Computed values

| Crystal | System | Method | Remark | Log10 of the prefactor of the reaction from the adsorbed state in s⁻¹ (250 °C) | Log10 of the rate constant of the reaction from the adsorbed state in s⁻¹ (250 °C) |
|---|---|---|---|---|---|
| clean Ru(0001) | reaction NiCp2 → Ni(C5H5)* + C5H5* (NiCp2 = bis(cyclopentadienyl)nickel), surface cell area 1.01 nm², p = 10 Pa | transition-state theory on r²SCAN+rVV10 | this method missed its lab check on sticking probabilities; a higher saddle may lie on the way; crowded by its periodic images; the adsorbed molecule has a nearly broken bond; with estimated vibrations | 12.8 | 8.5 |
| OH-terminated amorphous SiO$_2$ (4.1 OH nm⁻²) | reaction [C4H10O2Si]H* + Hf(NMe2)4 → [C4H10O2Si]Hf(NMe2)3* + HNMe2 (Hf(NMe2)4 = tetrakis(dimethylamido)hafnium) at a full inhibitor layer of butyltrihydroxysilane (bound by Si(nBu)(OH)3 + H* → SiC4H11O2* + H2O; 2.8 per nm²), less one molecule per cell,, surface cell area 1.45 nm², p = 10 Pa | transition-state theory on r²SCAN+rVV10 | not checked against measurements; from a constrained structure, not a true saddle; one patch of a glass that a learned potential made; the slab has a lower form; with estimated vibrations | 13.1 | 12.6 |